cubic GaP, Cr replacing Ga (Cr_Ga), charge state -1, 4 unpaired electrons, free-carrier scattering neglected, defect concentration 1 × 10²⁰ cm⁻³ | HSE06 (partly with r2SCAN force constants) + T-matrix and Boltzmann transport (remark: the same calculation in r2SCAN missed its lab check on dopants that give free carriers; leaves out scattering by the defect's spin or reorientation; rough, as its electronic state depends on the k-points) | phonon thermal conductivity at room temperature with the defect's mass mismatch but unchanged force constants: 104 W/m·K
4H-SiC (P6₃mc, No. 186), Ru replacing Si (Ru_Si), polytype 4H, site Si_h, q = +1, unpaired electrons: 1, N_def = 1E20 cm^-3, carrier scattering excluded, direction-averaged | HSE06 (partly with r2SCAN force constants) + T-matrix and Boltzmann transport (remark: the same calculation in r2SCAN missed its lab check on dopants that give free carriers; the defect's scattering is probably a little low; leaves out scattering by the defect's spin or reorientation; rough, as its electronic state depends on the k-points; the force constants are rough) | κ_lat at room temperature with boundary scattering (L = 20 nm): 25.5 W/m·K | κ_lat at room temperature with boundary scattering (L = 100 nm): 53.3 W/m·K | κ_lat at room temperature with boundary scattering (L = 1000 nm): 86.6 W/m·K
β-Ga₂O₃ (C2/m, No. 12), Rh replacing Ga (Rh_Ga), octahedral Ga position, charge q = 0, isotropic average | HSE06 (partly with r2SCAN force constants) + T-matrix and Boltzmann transport (remark: the same calculation in r2SCAN missed its lab check) | κL at room temperature with 1 × 10¹⁷ defects/cm³: 16.2 W/m·K | κL at room temperature with 1 × 10¹⁸ defects/cm³: 16.2 W/m·K | phonon thermal conductivity at room temperature and a defect density of 1 × 10¹⁹ cm⁻³: 16.2 W/m·K | lattice contribution to the thermal conductivity at room temperature with 1 × 10²⁰ defects per cm³: 15.8 W/m·K | lattice thermal conductivity κL (300 K, 1e21 defects/cm³): 13.0 W/m·K
alpha-Ge, substitutional Ta (Ta_Ge), q = +1, Ta displaced from the lattice site on relaxation, similar to a vacancy–interstitial complex, without phonon–carrier scattering | r2SCAN + T-matrix and Boltzmann transport (remark: this method missed its lab check on dopants that give free carriers; rough, as it's largely extrapolated to long waves) | lattice thermal conductivity κL (300 K, 1e21 defects/cm³): 10.2 W/m·K
periclase (MgO), Zr replacing Mg (Zr_Mg), defect charge +1, spin moment 1 μB, 1×10²⁰ defects per cm³, phonon-electron scattering not included | PBEsol (partly with r2SCAN force constants) + T-matrix and Boltzmann transport (remark: the same calculation in r2SCAN missed its lab check on dopants that give free carriers; the defect's scattering is probably a little low; leaves out scattering by the defect's spin or reorientation; sensitive to a small gap between the defect's levels) | κL (300 K, defect IFC perturbation only): 43.8 W/m·K
GaInZnO₄ (R3m, No. 160), Ce replacing In (Ce_In), ordered approximant, 1e20 defects/cc, each with charge +1, excl. free-carrier scattering, directional avg. | HSE06 (partly with r2SCAN force constants) + T-matrix and Boltzmann transport (remark: the same calculation in r2SCAN missed its lab check on dopants that give free carriers; the real, disordered material conducts heat much less well) | phonon thermal conductivity at room temperature with the defect's mass mismatch but unchanged force constants: 24.3 W/m·K
C (Fd3̄m, No. 227), substitutional La (La_C), neutral charge state, 1 unpaired electron, defect concentration 1 × 10²⁰ cm⁻³ | PBEsol (partly with r2SCAN force constants) + T-matrix and Boltzmann transport (remark: the same calculation in r2SCAN missed its lab check; leaves out scattering by the defect's spin or reorientation; rough, as its electronic state depends on the k-points; the force constants are rough; sensitive to a small gap between the defect's levels) | phonon thermal conductivity at room temperature with the defect's mass mismatch but unchanged force constants: 513 W/m·K | κL (300 K, defect IFC perturbation only): 579 W/m·K
wurtzite InN, O interstitial (Oᵢ), charge state +1, 1 unpaired electron, free-carrier scattering neglected, defect concentration 1×10²⁰ cm⁻³, directionally averaged | r2SCAN + T-matrix and Boltzmann transport (remark: this method missed its lab check on dopants that give free carriers; the defect's scattering is probably a little low; leaves out scattering by the defect's spin or reorientation; rough, as an atom is too loosely held to be harmonic) | κ_lat at room temperature with boundary scattering (L = 20 nm): 9.49 W/m·K | κ_lat at room temperature with boundary scattering (L = 100 nm): 20.1 W/m·K | κ_lat at room temperature with boundary scattering (L = 1000 nm): 35.6 W/m·K